According to DFT-PBEsol, La3Ir2PtSn3 in P31m has a DOS within ~0.4 eV of EF of 0.476 states/eV per atom.
At the hybrid DFT (HSE06) level, Sr3Ni in P6322 (remark: doubtful: the average over energy may be far from the value at the Fermi level itself, and can even change the other way) shows a DOS within ~0.4 eV of EF of 0.564 states/eV per atom.
At the r2SCAN+D3(BJ)-ATM level, Nb replacing Ti in ZrTiB4 in P6/mmm, No. 191 (doped with 11.1% niobium) shows a DOS within ~0.4 eV of EF of 0.139 states/eV per atom.
According to DFT (r2SCAN), mitrofanovite Pt3Te4 has a DOS within ~0.4 eV of EF of 0.317 states/eV per atom.
According to DFT-PBEsol, Ni substituting for Pd in TiPd2 in I4/mmm (1 in 18) has a DOS within ~0.4 eV of EF of 0.666 states/eV per atom.
According to r2SCAN+D3(BJ), neutral antisite Au on the Cu sublattice (next to 2 Ag, 3 Au, 2 Cu and 3 Sn) in AgAu3Cu2Sn2 in Pm, No. 6 (32-atom supercell) has a DOS within ~0.4 eV of EF of 0.315 states/eV per atom.
At the DFT-PBEsol level, WNbSi2P2 in P4mm, No. 99 shows a DOS within ~0.4 eV of EF of 0.320 states/eV per atom.
At the MS1 level, super-Cmcm indium antimonide shows a DOS within ~0.4 eV of EF of 0.371 states/eV per atom.
At the DFT (r2SCAN) level, neutral antisite Hf on the Ir sublattice in HfIrAl5 in P4/mmm, No. 123 (56-atom supercell) shows a DOS within ~0.4 eV of EF of 0.348 states/eV per atom.
At the DFT-PBEsol level, the neutral O interstitial in CrMn2C in Cmcm, No. 63 (24-atom supercell) shows a DOS within ~0.4 eV of EF of 0.907 states/eV per atom.
According to DFT-PBEsol, Zr substituting for Y in MgY2Ag5 in I4/mmm (1 in 8) has a DOS within ~0.4 eV of EF of 0.611 states/eV per atom.
At the r2SCAN+SOC level, LaRuIrAs2 in I-4m2, No. 119 shows a DOS within ~0.4 eV of EF of 0.499 states/eV per atom.
At the DFT (r2SCAN) level, Sr2Ir2GaGe in P4mm, No. 99 shows a DOS within ~0.4 eV of EF of 0.459 states/eV per atom.
According to hybrid DFT (HSE06), a neutral Cr vacancy (next to 8 Cr) in WCr3 in Fm-3m, No. 225 (32-atom supercell) (remark: doubtful) has a DOS within ~0.4 eV of EF of 0.509 states/eV per atom.
At the HISS level, a neutral Zn vacancy in YNiCuZn in R3m, No. 160 (32-atom supercell) shows a DOS within ~0.4 eV of EF of 0.407 states/eV per atom.
According to DFT-PBEsol, neutral antisite Bi on the Sb sublattice (site 1 of 2) in Y6As2Sb3Bi in P-1, No. 2 (36-atom supercell) has a DOS within ~0.4 eV of EF of 0.169 states/eV per atom.
At the rVV10 level, a neutral Al self-interstitial in AlSbSe4 in C2/m, No. 12 (36-atom supercell) (remark: doubtful: it relaxed to a cell whose proportions differ from the given one's by over 8%) shows a DOS within ~0.4 eV of EF of 0.397 states/eV per atom.
At the DFT-PBEsol level, TiNiCuAl in Imm2, No. 44 shows a DOS within ~0.4 eV of EF of 0.519 states/eV per atom, a GH of 67.37 GPa, an aggregate Young's modulus Y (VRH) of 178.0 GPa, a Poisson's ratio (Hill) of 0.321, a longitudinal sound velocity vl (polycrystalline) of 6.309 km/s and an aggregate shear-wave velocity VS of 3.241 km/s.
According to optB88-vdW, Br substituting for S (site 2 of 3) in Ta2PdS6 in C2/m (1 in 18) has a DOS within ~0.4 eV of EF of 0.166 states/eV per atom.
At the DFT (LDA) level, Ta5GaSi2 in I4/mcm, No. 140 shows a DOS within ~0.4 eV of EF of 0.299 states/eV per atom.
According to DFT-PBEsol, B replacing C in Ti3PtC2 in P6_3/mmc, No. 194 (site fraction 1/16) has a DOS within ~0.4 eV of EF of 0.543 states/eV per atom.
According to HISS, a neutral Se vacancy (site 4 of 4) in Hf2TaS2Se4 in P3m1 (36-atom cell) has a DOS within ~0.4 eV of EF of 0.082 states/eV per atom.
At the DFT (r2SCAN) level, AuCu4Zn4 in I4/mmm, No. 139 shows a DOS within ~0.4 eV of EF of 0.275 states/eV per atom.
According to r2SCAN+rVV10, ScPd5Ge2 in Immm, No. 71 has a DOS within ~0.4 eV of EF of 0.430 states/eV per atom.
At the DFT (LDA) level, Mn substituting for Fe in BaFe2Al9 in P6/mmm (1 in 4) shows a DOS within ~0.4 eV of EF of 0.623 states/eV per atom, a net spin magnetisation per cell of 0.000 μB and a largest atomic spin magnetic moment of 0.000 μB.
At the r2SCAN+SOC level, Ti2TaNbAl12 in P4/mmm, No. 123 shows a DOS within ~0.4 eV of EF of 0.288 states/eV per atom.
According to r2SCAN+D3(BJ)-ATM, Ga replacing Al (4-fold site) in Ba5InAl5 in P-6m2, No. 187 (site fraction 1/15) (remark: doubtful: the cells may differ in a second way, such as a distortion that only some of them made, so their differences needn't come from the stated change) has a DOS within ~0.4 eV of EF of 0.577 states/eV per atom.
According to DFT (r2SCAN), Pt replacing Ni (site 3 of 5) in Mn2Fe3Ni7 in F222, No. 22 (doped with 7.14% platinum) has a DOS within ~0.4 eV of EF of 0.612 states/eV per atom, a degree of spin polarisation around EF of -52.51 %, a net spin magnetisation per cell of 41.95 μB and a largest atomic spin magnetic moment of 3.632 μB.
According to DFT (r2SCAN), Pt substituting for Pd (next to 8 Pd, 1 Ru and 5 Ti) in Ti3RuPd4 in P4/mmm (1 in 16) has a DOS within ~0.4 eV of EF of 0.497 states/eV per atom.
At the r2SCAN+SOC level, La replacing Ba in BaAg6P2 in P4/mmm, No. 123 (site fraction 1/4) shows a DOS within ~0.4 eV of EF of 0.302 states/eV per atom.
At the OFR2 level, Sc substituting for Hf (site 3 of 3) in Hf5In in P4/mmm (1 in 20) shows a DOS within ~0.4 eV of EF of 1.048 states/eV per atom.
According to DFT-PBEsol, NbIr2 in P-1 has a DOS within ~0.4 eV of EF of 0.731 states/eV per atom.